Simulation summary

LDA on r2SCAN+rVV10 geometries predicts that a freestanding anatase-phase (I41/amd) TiO2 nanosheet with (101) faces and 6 cation layers (2×1 in-plane supercell, bare slab, 1 Mg replacing Ti plus 1 O vacancy in a 39 Å² cell, dopants in the film's middle layers) (remark: not checked against measurements) has a solution energy (taking up rock-salt MgO and giving off rutile TiO2) of 1.626 eV per Mg and an absolute change in vacuum-level offset upon doping of 0.03 eV.
r2SCAN+rVV10 gives an m-Hf0.5Zr0.5O2 (001) slab in vacuum (P21/c, 6 cation layers) (2×1 cell with Hf and Zr in alternating planes, unpassivated surfaces, 1 Mg replacing Hf and 1 O vacancy per 53-Å² cell, dopants in cation layer 2 counted from the side with the lower vacuum level before doping) (remark: not checked against measurements) a Mg incorporation energy from rock salt MgO with monoclinic HfO2 formed of 0.963 eV per Mg and a change in the vacuum-level step ΔE_vac due to doping (high-E_vac minus low-E_vac surface, labeled before doping) of -0.48 eV.